Computed values

Q: What does PBE0-D3(BJ) on r2SCAN+rVV10 geometries give for the reaction Mg-O + H2O → Mg-OH + H-O of one molecule with one Mg-O bond in MgAl2O4 glass (averaged over 3 representative bonds) (remark: the same calculation in r2SCAN+rVV10 missed its lab check on reaction energies; a learned potential made the glass; the search is unsure in glasses with a metal; at some sites the attacked bond doesn't fully break)?
A: The reaction energy (from the free gas and the empty glass, negative if favourable) is 0.51 eV.